First-principles data

Compound	Space group	Case	Theory	Remark	Result
orthorhombic Au2Cs3I	#71	under uniaxial strain of -1% in the [001] direction	r²SCAN+SOC	-	strain energy 0.113 meV/atom; axial stress under uniaxial loading (tensile positive) -0.070 GPa
cubic Sn2Cu	#225	-	DFT-r2SCAN	-	volume 22.1 Å³ per atom
LaScIn2O6	R-3	-1.6% uniaxial strain along [11-20]	r²SCAN+rVV10	-	strain energy 2.194 meV/atom; axial stress under uniaxial loading (tensile positive) -2.902 GPa
orthorhombic Be4SeS3	#38	-	B1WC	-	BeS–BeSe mixing energy (P42/mnm endmembers as reference) 10.76 meV/atom
hexagonal Sn2Mg	#189	-	DFT-r2SCAN	-	formation energy per atom 0.08 eV/atom
MoSi2-type PdZr2	#139	-	r²SCAN+SOC	-	density of states within about 0.2 eV of the Fermi energy 0.642 states/eV per atom; mean Fermi speed 4.491 10⁵ m/s
orthorhombic AgCuBa2Ge6	#38	-	DFT-r2SCAN	-	formation energy per atom -0.36 eV/atom
Ba2IrZnO6	Fm-3m	-1% biaxial strain in the (001) plane	DFT-HSE06	not the ground state	calculated E_gap 1.49 eV